We ran MACE-MPA-0 (machine-learned potential) on LaRh$_{2}$B$_{2}$C (I4/mmm) and found that its formation energy is -0.65 eV/atom.
When ZnIn$_{2}$SnP$_{4}$ (zinc indium tin phosphide) (I-42m) is calculated with PET-OMat-S (machine-learned potential), the formation energy is -0.21 eV/atom.
When Ba2Ag2S2Se (C2/m) is calculated with r2SCAN meta-GGA, the formation energy is -1.42 eV/atom.
We ran PET-MAD-S 1.6+D3(BJ) (machine-learned potential) on Ag$_{4}$HF$_{3}$ (Pm-3m) and found that its formation energy is -0.70 eV/atom.
We ran r2SCAN meta-GGA on intermetallic CaAu$_{2}$Al (R-3m) and found that its formation energy is -0.68 eV/atom.
When Mg2Zn2SeS3 (C2) is calculated with DFT-LDA, the formation energy is -1.10 eV/atom.
When intermetallic ZrCu$_{2}$Sn (Fm-3m) is calculated with r2SCAN meta-GGA, the formation energy is -0.17 eV/atom.
When intermetallic Hf$_{2}$Zr$_{3}$Rh (R-3m) is calculated with SevenNet-l3i5 (machine-learned potential), the formation energy is -0.15 eV/atom.
When Pb$_{2}$CGe (P-4m2) is calculated with r2SCAN+SOC (remark: doubtful: it includes the strain energy of another functional's geometry), the formation energy is 0.96 eV/atom.
When RbNaZn$_{2}$P$_{2}$ (rubidium sodium zinc phosphide) (P4mm) is calculated with DFT (PBEsol), the formation energy is -0.38 eV/atom.
We ran SCAN on CsLaTe$_{2}$ (cesium lanthanum telluride) (R3m) (remark: doubtful: it includes the strain energy of another functional's geometry) and found that its formation energy is -1.68 eV/atom.
When Be$_{2}$Zn$_{2}$TeSe$_{3}$ (C2) is calculated with HSE06 hybrid DFT, the formation energy is -0.79 eV/atom.